Simulation summary

compound  system  theory  remark  energy change on moving the atom from the ninth layer to the top layer [eV]  energy of the atom in the second layer relative to the ninth layer [eV]  E$_{seg}$(9→3), inter-row site, negative = favourable [eV]  ΔE(9→3) under a dimer row, negative when favorable [eV]  energy change on moving the atom from the ninth to the fourth layer, between dimer rows [eV]  segregation energy to the 4th atomic layer from the 9th, under a dimer row (negative = energetically favored) [eV]
H-covered Ge(001)-2×1  neutral Al atom on Ge's site, 1.28 nm² cell  rev-vdW-DF2//r2SCAN+rVV10  r2SCAN+rVV10 missed its lab check  0.03  0.09  -0.17  0.30  -0.04  0.18